Calculated properties

crystal	theory	In-F distance (centre to ligand) [Å]	In-N distance (centre to ligand) [Å]	intrinsic atomic orbital charge on the central In [e]	Bader charge on the central In [e]
gaseous InF3(NH2Me)	PBE0-D3(BJ)	1.950	2.256	1.60	2.04